First-principles data

With DFT-HSE06, we obtain for 1T-HfSe2 (P-3m1) a theoretical energy band gap of 1.15 eV. As measured, it has a band gap of 1.13 eV (CdI2 type, indirect, optical absorption).

With DFT-r2SCAN, we obtain for HfTaW4 (Cmmm) (on the lattice of TiTaW4) a mean density of states in a window of roughly ±0.2 eV centred on E_F of 0.565 states/eV per atom, a ħω_p (directional average) of 6.230 eV and a direction-averaged ρλ of 9.339 10⁻¹⁶ Ω m².

With r2SCAN+D3(BJ)+SOC, we obtain for 1T-VS2 (ε_[11-20] = +2.4%, uniaxial) a theoretical energy band gap of 0.00 eV.

With LAK, we obtain for B19 RhMo (Pmma) a volume per atom of 15.1 A^3/atom.